Simulation summary

Formula; Space group; System; Functional; Result
Ba3In2As2P2; Cm; (001)-plane biaxial strain: -0.75%; hybrid DFT (HSE06); "distance from barium to the furthest atom in its first coordination sphere 3.793 Å; lattice strain perpendicular to the (001) planes 0.101 %"
BaCu2O3; Cmmm; (001)-plane biaxial strain: -1%; DFT (r2SCAN); "distance from barium to the furthest atom in its first coordination sphere 2.791 Å; lattice strain perpendicular to the (001) planes 0.919 %"
Ba2InTe4; P21/m; +1% biaxial strain in the (001) plane; DFT (r2SCAN); "distance from barium to the furthest atom in its first coordination sphere 4.269 Å; lattice strain perpendicular to the (001) planes -0.811 %"
BaFePtP2; F222; uniaxial [110] strain of -1.5%; DFT (PBEsol); "distance from barium to the furthest atom in its first coordination sphere 4.334 Å; average lateral strain 0.433 %"
BaCu3O4; Cmmm; -; DFT (r2SCAN); distance from barium to the furthest atom in its first coordination sphere 2.807 Å
BaSr3Pt4Te4; C2/m; uniaxial [010] strain of -1%; DFT (r2SCAN); "distance from barium to the furthest atom in its first coordination sphere 3.539 Å; average lateral strain 0.383 %"
orthorhombic barium metasilicate; -; (001)-plane biaxial strain: +2.4%; DFT (r2SCAN); "distance from barium to the furthest atom in its first coordination sphere 3.081 Å; lattice strain perpendicular to the (001) planes -1.931 %"
Ba2Bi2O7; C2/m; (010)-plane biaxial strain: -3.6%; DFT (r2SCAN); "distance from barium to the furthest atom in its first coordination sphere 2.774 Å; lattice strain perpendicular to the (010) planes 4.501 %"
Na2BaSrB2O6; Cm; (100)-plane biaxial strain: +1%; hybrid DFT (HSE06); "distance from barium to the furthest atom in its first coordination sphere 3.449 Å; lattice strain perpendicular to the (100) planes -0.655 %"
BaSrGeAs2; P21; +0.75% biaxial strain in the (001) plane; DFT (r2SCAN); "distance from barium to the furthest atom in its first coordination sphere 3.820 Å; lattice strain perpendicular to the (001) planes -0.332 %"
Ba2HgSbBi; Cmc2_1; (001)-plane biaxial strain: +1.5%; DFT (r2SCAN); "distance from barium to the furthest atom in its first coordination sphere 3.638 Å; lattice strain perpendicular to the (001) planes -2.034 %"
BaSrMg2In6; C222; (001)-plane biaxial strain: -3%; DFT (r2SCAN); "distance from barium to the furthest atom in its first coordination sphere 3.883 Å; lattice strain perpendicular to the (001) planes 2.137 %"
orthorhombic barium silicide; -; at p = 8 GPa; DFT (r2SCAN); "distance from barium to the furthest atom in its first coordination sphere 3.498 Å; ΔV/V0 -15.54 %"
BaSr3SeTe3; Amm2; +1% biaxial strain in the (010) plane; hybrid DFT (HSE06); "distance from barium to the furthest atom in its first coordination sphere 3.494 Å; lattice strain perpendicular to the (010) planes -0.302 %"
barium copper tin sulfide; I222; at p = 2 GPa; hybrid DFT (HSE06); "distance from barium to the furthest atom in its first coordination sphere 3.247 Å; ΔV/V0 -5.818 %"
Ba2IrPtIn4; Amm2; uniaxial [010] strain of -1%; DFT (r2SCAN); "distance from barium to the furthest atom in its first coordination sphere 3.749 Å; average lateral strain 0.432 %"